Simulation summary

Compound & Symmetry & Method & Average volume per atom [Å^3/atom] \\
\hline
Bi$_{8}$Te$_{3}$ & #166 & optB86b-vdW & 35.0 \\